Computed values

When Ba2PtCuBi2 [P-6m2] is calculated with PET-MAD-S 1.6 (machine-learned potential), the elastic constant C44 is 23.54 GPa, the highest zone-centre vibration of the computed cell is 148.8 cm⁻¹, the Poisson's ratio (Hill average) is 0.299, the longitudinal speed of sound in a polycrystal is 3.079 km/s, the transverse speed of sound in a polycrystal is 1.649 km/s and the elastic Debye temperature is 174.2 K.

When SrPbH2O2ClBr [P3m1] (1 + 1 superlattice) is calculated with MACE-MPA-0 (machine-learned potential), the elastic constant C44 is 10.67 GPa, the highest zone-centre vibration of the computed cell is 3647 cm⁻¹, the Poisson's ratio (Hill average) is 0.332, the longitudinal speed of sound in a polycrystal is 3.508 km/s, the transverse speed of sound in a polycrystal is 1.760 km/s and the elastic Debye temperature is 215.4 K.

We ran r2SCAN on TaNbB4 [P6/mmm] (1 + 1 superlattice) and found that its elastic constant C44 is 223.8 GPa, its Poisson's ratio (Hill average) is 0.220, its longitudinal speed of sound in a polycrystal is 7.834 km/s, its transverse speed of sound in a polycrystal is 4.696 km/s and its elastic Debye temperature is 738.9 K.

We ran r2SCAN on Cu3FeSe4 [P-43m] and found that its elastic constant C44 is 17.32 GPa, its largest spin moment on one atom is 3.145 μB, its orbital moment of the most magnetic element is 0.059 μB, its Poisson's ratio (Hill average) is 0.282, its longitudinal speed of sound in a polycrystal is 3.239 km/s and its transverse speed of sound in a polycrystal is 1.784 km/s.